Calculated properties

formula	symmetry	case	functional	result
MgCd3Hg4Te8	Pm, no. 6	neutral vacant tellurium site (Va_Te) (site 6 of 8), 32-atom host supercell, chemical potentials taken from the elemental phases	DFT-r2SCAN	formation energy 2.14 eV
RbEuS2 (11-20)	R-3m, no. 166	thickness t = 4.1 Å	DFT-HSE06	magnetic moment 1.50 μB per atom